formula  symmetry  case  functional  remark  result
Ru(CO)<sub>4</sub>* → Ru(CO)<sub>3</sub>* + CO* on Ru(0001) precovered with 7.9 O atoms/nm²  -  A = 1.02 nm²  RPBE//rev-vdW-DF2  this method puts whole depositions too far uphill  surface reaction energy ΔE, each adsorbate in its own cell -0.37 eV
alpha-quartz SiO<sub>2</sub>  -  H–Ge defect pair (H<sub>i</sub>–Ge<sub>Si</sub>), charge 0, spin 1/2, about C1 symmetry, nucleus: O with 1 Si at 1.60 Å and 1 Ge at 1.74 Å, 1.74 Å from the atom with the most spin  PBEsol on HSE06 geometries  this charge is never the stable one  isotropic ¹⁷O HFCC -84.5 MHz; electron–nuclear dipolar coupling constant T for ¹⁷O (A∥ = A<sub>iso</sub> + 2T) -15.6 MHz; ¹⁷O nuclear quadrupole coupling e²Qq/h -6.27 MHz; Voronoi spin population of the atom 0.098 electrons
F⁻ attack on GeF<sub>3</sub>-H in water with cleavage of the Ge–H bond  -  3 additional explicit water molecules, 1 M etchant, associative mechanism  ωB97M-V/C-PCM//B3LYP-D4  this method missed its lab check; ωB97M-V's barriers for Ge and SiGe are far above those from measured etch rates  Gibbs free energy of activation ΔG‡ at 25 °C for the greatest climb from the reactants or any previously reached minimum (whether or not on the path) 101.4 kJ mol⁻¹; log10 of the Eyring rate constant per bond (s⁻¹) at 25 °C and 1 M etchant -5.0
clean TiN(100) surface  -  reaction IMe → C5H7N2* + H* (by C-H scission, on the surface's metal atoms; IMe = 1,3-dimethylimidazol-2-ylidene), supercell area of 1.16 nm²  optB88-vdW//r2SCAN+rVV10  r2SCAN+rVV10 missed its lab check on barriers  activation energy from the adsorbed state 1.50 eV; transition-state level, with the zero of energy at the separated reactants -0.03 eV
amorphous Ga-Zn oxide (Ga:Zn = 1:2)  -  Ga atom (neighbours O at 1.86, 1.99, 1.99 and 2.17 Å; H at 1.63 Å; nearest metal Zn at 2.91 Å; 1.63 Å from the defect) at interstitial H (charge -1; as H on metal; nearest metals Ga at 1.6 Å, Zn at 1.8 Å, Zn at 2.8 Å, Ga at 2.9 Å and Ga at 2.9 Å)  HSE06 ΔSCF on r2SCAN geometries  not checked against measurements; a learned potential made the glass; usually not the lowest form at this charge; without the cell's charged background, about 0.2 eV higher per unit of positive charge  Ga 2p chemical shift in binding energy, referenced to the average of all Ga sites in the defect-free film -0.01 eV
(0001)-oriented 4H-SiC whose topmost Si atoms each carry one OH  -  reaction OH* + BuSH → SBu* + H2O (BuSH = butanethiol), supercell area 0.98 nm², p<sub>gas</sub> = 10 Pa  transition-state theory on rev-vdW-DF2//r2SCAN+rVV10  this method missed its lab check on sticking probabilities; a higher saddle may lie on the way; on the hexagonally stacked one of this polytype's two terraces  log10 of the net rate per site in s⁻¹ at 150 °C, for this reaction in the absence of competing ones -35.2; log10 of the net rate per site in s⁻¹ at 250 °C, for this reaction in the absence of competing ones -29.0; log10 of the net rate per site in s⁻¹ at 350 °C, for this reaction in the absence of competing ones -24.7; log10 of the net rate per site in s⁻¹ at 450 °C, for this reaction in the absence of competing ones -21.6
interstitial H atom in the vicinity of the a-Al<sub>2</sub>O<sub>3</sub>/a-SiO<sub>2</sub> interface  -  d = 3.6 Å from interface 2 into a-SiO<sub>2</sub>, bonding: 1 O (q = +1), 1 Si (q = -1), E<sub>F</sub> = VBM of a-Al<sub>2</sub>O<sub>3</sub>, reference: molecular H<sub>2</sub>  r²SCAN  one site in one model; not checked against measurements  defect formation energy in charge state +1 -1.74 eV; defect formation energy in charge state -1 4.62 eV
Ba-substituted perovskite SrTiO<sub>3</sub> (4 Ba on Sr sites per 8 formula units)  -  one quasi-random cell, (001) film at -2% biaxial strain, space group P42mc, pseudocubic axes a ≤ b, single domain at 0 K and fixed strain  LDA  the same calculation in r2SCAN+rVV10 missed its lab check; for one orientation of the dopants; the cell is polar, so this may be a frozen ferroelectric's response; omits the quantum motion that keeps real SrTiO3 non-polar  ΔD/(ε<sub>0</sub> ΔE) normal to the film between E = ±1 MV/cm 35.5; out-of-plane polarization change ΔP<sub>⊥</sub> under a field of 1 MV/cm applied in the stiffer sense 2.87 μC/cm²; energy stored per unit volume at a through-thickness field of 1 MV/cm of the stiffer polarity 1.41 J/cm³
gas-phase DI channel e⁻ + BClI<sub>2</sub> → 2e⁻ + BI<sub>2</sub>⁺ + Cl  -  -  CCSD(T)//ωB97X-D3(BJ)  not checked against measurements  minimum energy thermochemically required for the reaction at 0 K 11.67 eV
aqueous-phase reaction between CH<sub>3</sub>C(O)OOH and Si(OH)(AsH<sub>2</sub>)(SiH<sub>3</sub>)<sub>2</sub> forming CH<sub>3</sub>COOH and Si(OH)(AsH<sub>2</sub>)(SiH<sub>3</sub>)(OSiH<sub>3</sub>)  -  1 M undissociated species in pure water, implicit solvent only  r2SCAN-D4/SMD//B3LYP-D4  checked against only a few measurements  Δ<sub>r</sub>G(25 °C) -503.7 kJ mol⁻¹
InGaZnO<sub>4</sub> in the amorphous phase  -  Ga atom (bonded to 4 O; 3.71 Å from the defect) at an O vacancy holding two H (charge +2; as one H on metal and a hydroxyl; the missing O was bonded to 2 Ga and 1 Zn; nearest metals Ga at 1.8 Å, Ga at 1.9 Å, Zn at 2.5 Å, Zn at 3.9 Å and Ga at 3.9 Å)  r²SCAN  such values missed their lab check; a learned potential made the glass; the sign means little, as η is near 1  NQCC C_Q for Ga-71 12.7 MHz; η<sub>Q</sub> 0.90
reaction SiHCl<sub>3</sub>* → SiCl<sub>3</sub>* + H* on Ru/Si-terminated CsCl-type RuSi(110)  -  -  r2SCAN+rVV10//rev-vdW-DF2  the same calculation in rev-vdW-DF2 missed its lab check; the path may rise further; it probably has a faster way to split; only an estimate, as no saddle converged  intrinsic activation energy of the surface step, from the adsorbed reactant 0.07 eV; apparent activation barrier, referenced to the gas-phase reactant -0.46 eV
a-InGaZnO (In:Ga:Zn = 1:2:1)  -  O atom (bonded to 2 Ga and 1 Zn; 3.17 Å from the defect) at interstitial H (charge -1; as H on metal; nearest metals Zn at 1.6 Å, Ga at 1.8 Å, In at 3.1 Å, Ga at 3.2 Å and Ga at 3.2 Å)  r²SCAN  such values missed their lab check; a learned potential made the glass; usually not the lowest form at this charge  C_Q (e²qQ/h) of ¹⁷O 3.89 MHz; η<sub>Q</sub> 0.23
zinc blende ZnO with Ca on 33.3% of the cation sites  -  stress-free, one quasi-random Zn32Ca16O48 cell  PBEsol  not checked against measurements  a-axis lattice constant 4.736 angstrom
rutile-structured TiO<sub>2</sub>  -  (101) film at +3% biaxial strain, space group P1, the ideal rutile cell's axes  r2SCAN+rVV10  this method missed its lab check; r2SCAN+rVV10 missed a lab check of how strain shifts anatase's soft mode; undoped rutile TiO2 comes out much too soft  frequency of the a-polarised soft phonon 96 1/cm; soft phonon frequency for polarization along b 85 1/cm; c-axis soft-mode frequency 96 1/cm; soft-mode fraction of the ionic dielectric tensor component ε<sub>ion</sub>,aa 0.62; soft-mode fraction of the ionic dielectric constant along b 0.18; Δε<sub>soft</sub>/ε<sub>ion</sub> along c 0.51
Si(110) slab with H atoms on the remaining surface sites  -  band of the bend of GeH bonded to Ge and two Si (2 modes per cell) at the reacting site before the step Cl* + H* → HCl(g) (at two bonded surface atoms (Ge-Cl and Ge-H)), simulation cell of 1.3 nm²  rev-vdW-DF2  -  intensity-weighted band centre (harmonic) 549 1/cm
gas-phase EI fragmentation pathway CrO<sub>3</sub> + e⁻ → CrO<sub>2</sub> + O⁺ + 2e⁻  -  -  CCSD(T)//ωB97X-D3(BJ)  not checked against measurements; some of this molecule's thresholds have a large triples correction  minimum energy thermochemically required for the reaction at 0 K 18.38 eV
hydrolysis of the Si-Si bond in SiH(SiH<sub>3</sub>)F-SiH<sub>3</sub> (a cluster model of silicon) in aqueous solution  -  in neat water with 3 additional explicit waters, associative route  PBE0-D3(BJ)/SMD//B3LYP-D4  this method missed its lab check  ΔG(separated reactants → reactant complex) at 25 °C 18.7 kJ mol⁻¹; Gibbs free energy of the intermediate (adduct) relative to the separated reactants at 25 °C 66.5 kJ mol⁻¹; G(TS2) − G(separated reactants) for Si–Si breaking with 2 H transfers at 25 °C 89.6 kJ mol⁻¹; ΔG(separated reactants → product complex) at 25 °C -66.3 kJ mol⁻¹
first transition state in the aqueous cleavage of the Ta-N bond of TaO(OH)2-NHTaO(OH)2 (a cluster model of the oxidised surface of a nitride of Ta) by HO2⁻ (keeping its O-O bond)  -  3 further explicit waters, etchant at 1 mol/L, a path on which the metal first binds the new group; at this point: Ta-O forms and H transfer  B3LYP-D4/C-PCM  -  Ta–N(leaving group) distance 2.365 angstrom; absolute value of the imaginary frequency 86 1/cm; Ta-O distance (forming bond) 3.206 angstrom; angle of the bond being formed to the leaving-group bond 88 degrees
Al(N(CH3)2)(Me-amd) adsorbed on Al/Ir-terminated IrAl(110)  -  Me-amd: N,N'-dimethylacetamidinate  optB88-vdW//rev-vdW-DF2  the same calculation in rev-vdW-DF2 missed its lab check  formation energy taking Al(s), CH<sub>4</sub>(g), NH<sub>3</sub>(g) and H<sub>2</sub>(g) as the reference states 1.83 eV
second transition state in the aqueous cleavage of the Si-O bond of Si(OH)3-OB(OH)2 (a cluster model of borosilicate glass) by F⁻  -  3 further explicit waters, etchant at 1 mol/L, associative path; at this point: Si-O breaks  B3LYP-D4/C-PCM  -  Si–O(leaving group) distance 2.334 angstrom; absolute value of the imaginary frequency 115 1/cm
SiF<sub>2</sub>CH<sub>3</sub> adsorbed on the Si-terminated C54 TiSi<sub>2</sub>(111) surface  -  -  rev-vdW-DF2  -  net Bader charge of the adsorbate -0.32 e; ΔΦ (after minus before adsorption) at one adsorbate per 1.36 nm² 0.27 eV; highest unscaled harmonic adsorbate frequency ω<sub>max</sub> 3024 1/cm
YRu<sub>2</sub>Si<sub>2</sub>  I4/mmm, #139  -  PBEsol + Boltzmann transport  the same calculation in r2SCAN missed its lab check  a-axis phonon-limited resistivity at 673 K 45.2 μΩ·cm; ρ<sub>c</sub>(673 K), phonon-limited 26.0 μΩ·cm; direction-averaged phonon-limited resistivity at 673 K 36.2 μΩ·cm
clean (0001) facet of Co  -  reaction HfCl4 → HfCl3* + Cl* at a full inhibitor layer of (dimethylamino)trimethylsilane (bound by SiMe3(NMe2) → SiC5H14N* + ½ H2; 2.0 per nm²), less one molecule per cell,, supercell area 1.47 nm², p<sub>gas</sub> = 10 Pa  transition-state theory on r2SCAN+rVV10  not checked against measurements; from a constrained structure, not a true saddle; the product can fall back, so it assumes a further step that takes 1 s; with estimated vibrations  log10 of the net rate per site in s⁻¹ at 150 °C, for this reaction in the absence of competing ones -0.9; log10 of the net rate per site in s⁻¹ at 250 °C, for this reaction in the absence of competing ones -0.5; log10 of the net rate per site in s⁻¹ at 350 °C, for this reaction in the absence of competing ones -0.2